Calculated properties

| crystal | symmetry | system | functional | remark | log10 of the solubility in He atoms per host atom (100 °C) | log10 of the solubility in He atoms per host atom (400 °C) | log10 of the solubility in He atoms per host atom (800 °C) |
|---|---|---|---|---|---|---|---|
| pentatitanium trisilicide | P6<sub>3</sub>/mcm | interstitial He (He<sub>i</sub>), He partial pressure 1 bar, compound phases not considered | RPBE on rescaled r2SCAN geometries | not checked against measurements | -39.8 | -25.1 | -18.3 |
| TiSi2 | Cmcm | interstitial He, under 1 bar of He, if no compound forms | RPBE on rescaled r2SCAN geometries | not checked against measurements | -61.9 | -37.5 | -26.1 |
| Ta | Im-3m | He trapped at a vacancy, vacancies in equilibrium, under 1 bar of He, if no compound forms | RPBE on rescaled r2SCAN geometries | not checked against measurements | -70.0 | -41.2 | -27.8 |
| palladium | Fm-3m | vacancy-trapped helium, 1 bar He, equilibrium vacancies, compound phases excluded | PBEsol on rescaled r2SCAN geometries | not checked against measurements; run without spin, though r2SCAN would give the crystal moments | -40.8 | -25.2 | -17.9 |
| AuAl2 | Fm-3m | interstitial He, under 1 bar of He, if no compound forms | PBEsol on rescaled r2SCAN geometries | not checked against measurements | -19.9 | -14.0 | -11.2 |